Calculated properties

crystal & symmetry & system & functional & theoretical E$_g$ (direct) [eV] \\
\hline
(100) PbCdS$_2$ surface & No. 31 & slab thickness = 7.7 Å & HSE06 & 2.423 \\